Within r2SCAN meta-GGA, Mg₄B₆O₁₃ (I-43m, No. 217) is found to have a magnetic moment of 0.0 Bohr magnetons per atom. Within r²SCAN+rVV10, NiAs-type NiTe (P63/mmc) is found to have a theoretical density of 8.59 g/cm^3, an atomisation energy per atom of 3.88 eV/atom and a N(E_F) of 0.65 per eV per atom. In the lab, NiTe (P63/mmc) shows a density of 8.08 g/cm³ (NiAs type, powder, pycnometry) and a cohesive energy of 660 kJ/mol (heats of formation). BaIn₂BiSb (P2₁/m, No. 11) was studied in r²SCAN+rVV10, where its magnetic moment equals 0.0 Bohr magnetons per atom. Pt3Ge2 (Pnma) was studied in r2SCAN meta-GGA, where its theoretical density equals 14.11 g/cm^3, its energy above the convex hull of competing phases equals 152 meV/atom, its atomisation energy per atom equals 5.25 eV/atom and its N(E_F) equals 0.26 per eV per atom. The (11-26) face of Mg₃B₂I₁₂ (P-3, No. 147) was studied in r2SCAN meta-GGA, where its surface energy σ equals 0.1 J/m^2. Sr₃MnAsF₅ (R-3m, No. 166) was studied in r²SCAN+U, where its magnetic moment equals 0.0 Bohr magnetons per atom. Within r²SCAN+rVV10, YMoB₄ (Pbam, No. 55) is found to have a computed band gap of 0.3 eV. When it is measured, the band gap is 0.28 eV (resistivity vs temperature). Within r²SCAN+rVV10, CrHfO₅ (I2₁2₁2₁, No. 24) is found to have an E_form of -2.5 eV/atom.